Calculated properties

gas-phase dissociation Mg(NHMe)(NEtMe)⁻ → Mg(NHMe) + NEtMe⁻ by ωB97M-V//ωB97X-D3(BJ) (remark: not checked against measurements) → dissociation energy D_0 2.60 eV
gas-phase dissociation LaCl2(NHtBu)⁺ (rearranged) → LaCl(NHtBu)⁺ + Cl by ωB97M-V//ωB97X-D3(BJ) (remark: not checked against measurements) → dissociation energy D_0 2.64 eV
gas-phase dissociation Pt(CO)3(py)⁻ (in loosely held pieces) → Pt(CO)3⁻ + pyridine, py: pyridine by ωB97M-V//ωB97X-D3(BJ) (remark: not checked against measurements) → dissociation energy D_0 0.32 eV
gas-phase dissociation CoCp(CO)(NMe3)⁺ → CoCp(CO)⁺ + NMe3 by ωB97M-V//ωB97X-D3(BJ) (remark: not checked against measurements; a ground state's spin is unsure) → dissociation energy D_0 2.19 eV
gas-phase dissociation Hf(NHtBu)(OMe)3⁺ → Hf(NHtBu)(OMe)2⁺ (rearranged) + OCH3 by ωB97M-V//ωB97X-D3(BJ) (remark: not checked against measurements) → dissociation energy D_0 3.14 eV
gas-phase dissociation NbCl5(OMe2)⁺ → NbCl5 + Me2O⁺ by ωB97M-V//ωB97X-D3(BJ) (remark: not checked against measurements) → dissociation energy D_0 0.97 eV
gas-phase dissociation MoF5(SMe)⁺ → MoF5 + SMe⁺ (rearranged) by ωB97M-V//ωB97X-D3(BJ) (remark: not checked against measurements; far from the other functionals; the ion is at best metastable) → dissociation energy D_0 -0.58 eV
the gas-phase dissociation MgCp(NEt2)⁻ → MgCp⁻ + NEt2 by ωB97M-V//ωB97X-D3(BJ) (remark: not checked against measurements; the ion is at best metastable) → dissociation energy D_0 1.83 eV